Simulation summary

DFT-r2SCAN predicts that MnHfN₂ in P2/c, monoclinic has a volume of 11 Å³/atom.
DFT-r2SCAN predicts that Al₂NbO₅ in P2₁/c, monoclinic has a volume of 10 Å³/atom.
optB86b-vdW gives SbI₂Cl₇ in P1̄, triclinic a volume of 32 Å³/atom.
DFT-r2SCAN predicts that Ge₂NbO₆ in P2₁/c, monoclinic has a volume of 15 Å³/atom.
DFT-HSE06 gives Cu₂CrO₅ in I4₁/a, tetragonal a volume of 12 Å³/atom.
r2SCAN+rVV10 predicts that AgZn₂InSe₄ in P6₃mc, hexagonal has a volume of 22 Å³/atom.
DFT-r2SCAN predicts that La₆VN in P1̄, triclinic has a volume of 31 Å³/atom.
DFT-r2SCAN gives YScHfO5 in Cc a volume of 13 Å³/atom.